First-principles data

At the r2SCAN+rVV10 level, zinc blende GaN co-doped with 8.33% Zn and 8.33% Sn on the cation sites (σ = 0, single SQS configuration, Ga40Zn4Sn4N48) shows an effective coordination number of N of 4.0 and a mean bond length of N of 1.961 Å. According to r2SCAN+rVV10, Al0.67Sc0.33N in the sodium chloride structure with Si occupying 4.17% of the cation positions and C occupying 4.17% of the anion positions (σ = 0, single SQS configuration, Al30Sc16Si2C2N46) has an effective coordination number of N of 5.7, a mean bond length of N of 2.092 Å, an effective coordination number of C of 5.6 and a mean bond length of C of 2.068 Å. According to r2SCAN+rVV10, rocksalt-structured AlN with 4.17% of its cation sites taken by Sr and 4.17% by Hf (σ = 0, single SQS configuration, Al44Sr2Hf2N48) has an effective coordination number of N of 5.7 and a mean bond length of N of 2.044 Å. At the r2SCAN+rVV10 level, rocksalt-structured GaN with 25% of its cation sites taken by Mg and 8.33% by W (σ = 0, single SQS configuration, Ga32Mg12W4N48) shows an effective coordination number of N of 5.6 and a mean bond length of N of 2.111 Å. According to r2SCAN+rVV10, zinc blende AlN co-doped with 8.33% In and 8.33% Y on the cation sites (σ = 0, single SQS configuration, Al40In4Y4N48) has an effective coordination number of N of 3.7 and a mean bond length of N of 1.922 Å. According to r2SCAN+rVV10, layered hexagonal (held flat) AlN with Zn on 8.33% of the cation sites and Ti on 8.33% of the cation sites (clamped to the wurtzite phase's (0001) plane at 0% biaxial strain, one quasi-random Al40Zn4Ti4N48 cell) has an effective coordination number of N of 3.5 and a mean bond length of N of 1.840 Å. At the r2SCAN+rVV10 level, layered hexagonal (held flat) AlN with Mg on 16.7% of the cation sites and Ti on 16.7% of the cation sites (clamped to the wurtzite phase's (0001) plane at -1% biaxial strain, one quasi-random Al32Mg8Ti8N48 cell) shows an effective coordination number of N of 3.6 and a mean bond length of N of 1.848 Å. According to r2SCAN+rVV10, (Si, C)-codoped Al0.67Sc0.33N in the layered hexagonal structure (buckling fixed at zero, 8.33% cation and 8.33% anion substitution, respectively) (σ = 0, single SQS configuration, Al28Sc16Si4C4N44) has an effective coordination number of N of 4.3, a mean bond length of N of 1.998 Å, an effective coordination number of C of 4.4 and a mean bond length of C of 1.999 Å. According to r2SCAN+rVV10, layered hexagonal GaN co-doped with 25 cat% Mg and 25 cat% Sn, held flat (σ = 0, single SQS configuration, Ga24Mg12Sn12N48) has an effective coordination number of N of 4.0 and a mean bond length of N of 2.040 Å. According to r2SCAN+rVV10, layered hexagonal GaN co-doped with 25 cat% Ca and 12.5 cat% Nb, held flat (σ = 0, single SQS configuration, Ga30Ca12Nb6N48) has an effective coordination number of N of 3.7 and a mean bond length of N of 2.038 Å.